Calculated properties

Calculations on CdAg2SiSeTe3 [Cm] ((100)-plane biaxial strain: -1.2%) with HISS yield a softest optical mode frequency at q = 0 (negative if unstable) of 33.23 1/cm.
With HSE, we obtain for IrRu3Sc2 [R-3m] a second-order elastic constant C33 of 288.3 GPa, a second-order elastic constant C44 of 69.17 GPa, a ν_VRH of 0.365, a longitudinal wave speed cL in a polycrystal of 5.493 km s⁻¹, a polycrystalline shear wave velocity of 2.531 km s⁻¹ and an elastic Debye temperature θD of 336.5 K.
Calculations on ZrTiSe4 [P2/m] (-3% uniaxial strain along [010]) with HSE06+D3(BJ) (remark: without LO-TO splitting) yield a maximum zone-center phonon frequency (no LO-TO splitting) of 321 1/cm.
With r²SCAN+D4, we obtain for GaAl3Sb4 [Pmm2] a cell volume per atom of 29.0 Å³ per atom.
With GGA-PBEsol, we obtain for InCuNb4 [I422] (remark: without LO-TO splitting) a maximum zone-center phonon frequency (no LO-TO splitting) of 285 1/cm.
With r²SCAN, we obtain for Sr2CuI6 [C2/m] a density of electronic states g(E) within roughly 0.2 eV on either side of the Fermi level of 0.351 states/eV per atom, a spin polarization near the Fermi level of -56.57 % and a largest local magnetic moment (spin contribution) of 0.361 Bohr magnetons.
Calculations on IrPbF6 [R-3] with GGA-PBEsol yield a second-order elastic constant C13 of 12.14 GPa, a second-order elastic constant C33 of 33.26 GPa, a second-order elastic constant C44 of 18.47 GPa, a largest local magnetic moment (spin contribution) of 0.542 Bohr magnetons, a ν_VRH of 0.224 and a longitudinal wave speed cL in a polycrystal of 1.878 km s⁻¹.
With HSE12s, we obtain for Au2SrSi2 [I4/mmm] (in the SrCu2Si2 lattice) a theoretical VBM–CBM gap of 0.00 eV.
Calculations on Cu2YLaO2Te2 [P4mm] with B1WC yield a theoretical minimum direct band gap of 2.420 eV.
Calculations on Sr3PbS4 [P4/mmm] with DFT-LDA yield a heat of formation of -1.91 eV atom⁻¹.
Calculations on Ga2AlPAs2 [I-4m2] with r²SCAN+D4 yield a theoretical VBM–CBM gap of 1.77 eV.
With optB88-vdW, we obtain for Ba2SCl2 [P-3m1] a cell volume per atom of 33.3 Å³ per atom.
With PBEsol+SOC, we obtain for TbRu2B2 [I4/mmm] (on the lattice of TbFe2B2) a total magnetic moment per atom of 1.21 μB/atom.
With r²SCAN, we obtain for InGa3AlSb5 [R3m] (-1% biaxial strain in the (0001) plane) a softest optical mode frequency at q = 0 (negative if unstable) of 30.50 1/cm.
Calculations on PbCaSO6 [P312] with DFT-LDA (remark: without LO-TO splitting) yield a maximum zone-center phonon frequency (no LO-TO splitting) of 721 1/cm.
Calculations on Ga3AlP2Sb2 [C2] ((100)-plane biaxial strain: -2%) with GGA-PBEsol (remark: without LO-TO splitting) yield a maximum zone-center phonon frequency (no LO-TO splitting) of 432 1/cm.